r2SCAN (Freysoldt) run on HfO2 containing four-coordinated fluorine next to strontium at a relative chemical potential Δμ(O) of −1 eV finished: trap depth Et for the first electron = 0.000 eV, vertical excitation energy of the first trapped electron to the conduction band edge = 0.000 eV